{"formula": "single Co adatom on one pseudomorphic layer of Zn grown on Cu(111)", "xc": "RPBE", "remark": "the same calculation in r2SCAN+rVV10 missed its lab check on metal adatoms; the added element's arrangement is assumed", "adatom adsorption energy, E_ads = E(slab+atom) − E(slab) − E(atom) [eV]": -2.268}
{"formula": "a single W adatom on one layer of pseudomorphic Ag on Ru(0001)", "xc": "RPBE", "remark": "the same calculation in r2SCAN+rVV10 missed its lab check on metal adatoms; the adatom is metastable, as it's lower once it enters or rearranges the surface; the added element's arrangement is assumed", "adatom adsorption energy, E_ads = E(slab+atom) − E(slab) − E(atom) [eV]": -1.934}